formula & space group & functional & remark & energy relative to the composition-weighted average of Rb2K4SbBi and Rb2K4AsBi in their P-6m2 forms [meV/atom] \\
\hline
orthorhombic AsBi2K8Rb4Sb & Imm2 & r2SCANh & doubtful: it includes the strain energy of another functional's geometry & -0.279 \\